First-principles data

| Compound | Symmetry | Theory | Density of states within about 0.4 eV of the Fermi level [states/eV per atom] |
|---|---|---|---|
| TaW₂MoSe₈ | P3m1 | LDA | 0.204 |